First-principles data

Pd₆YCa in P4/mmm, #123, neutral vacancy on the Pd sublattice (next to 2 Ca, 8 Pd and 2 Y), simulation box of 32 atoms by hybrid DFT (HSE06) -> mean density of states in a window of roughly ±0.4 eV centred on EF 0.328 states/eV per atom
(010) HgAg₂GeSe₃Te surface in Cm, #8, slab thickness = 8.4 Å by HSE12 -> theoretical minimum direct band gap 2.244 eV
(001) NiDySi₂ surface in Cmcm, #63, slab thickness = 3.9 Å by DFT-PBEsol (remark: not the ground state) -> average nearest-neighbor distance 2.439 Å, separation of the film's two opposite outermost atomic planes 1.968 Å, shortest interatomic distance 2.263 Å
AlRu₄Ti₅ in P4/mmm, #123, neutral antisite Ti on the Al sublattice, relative to the pure elements, supercell of 40 atoms by SG4 (remark: doubtful: it includes the strain energy of another functional's geometry) -> E_form 0.1 eV
Al₄ScY₅ in P4/mmm, #123, neutral antisite Y on the Al sublattice (site 2 of 2), relative to the pure elements, supercell of 40 atoms by DFT (LDA) (remark: doubtful: it includes the strain energy of another functional's geometry) -> E_form 0.9 eV
Zn₇S₄Te₃ in R3m, #160, substitutional I on the Te site (site 1 of 3), substitution level 1/9 by MACE-MPA-0 (machine-learned potential) -> ΔE_sub 0.1 eV
ordered MgSe₀.₅Te₀.₅ in R3̄m, #166 by hybrid DFT (HSE06) -> theoretical band gap Eg 1.2 eV
SrCuF4 in I4/mcm, Cl substituting for F, 1 in 16 by hybrid DFT (HSE06) -> ΔE_sub 2.5 eV